[PBEsol] Ru in P63/mmc, ordered alloy with Cu on 1 of 16 Ru sites, neutral Ru15Cu cell of symmetry P-6m2, in tension along [0001], other stresses relaxed (remark: not checked against measurements; earlier instabilities weren't tested; the pure host has one before its peak): ideal tensile strength (ITS, first local maximum in true stress) = 35.9 GPa, engineering tensile strain at peak stress = 12.5 %, ideal tensile strength change (σ_alloy − σ_host)/σ_host = -24.7 %
[PBEsol] Ge in Fd-3m, #227, ordered alloy with Sb substituting for 1 of 16 Ge atoms, Ge15Sb (R3m), uncharged cell, stretched in the [111] direction with all other strains free to relax (remark: not checked against measurements; earlier instabilities weren't tested): ideal tensile strength (ITS, first local maximum in true stress) = 11.6 GPa, engineering tensile strain at peak stress = 18.6 %, ideal tensile strength change (σ_alloy − σ_host)/σ_host = -14.4 %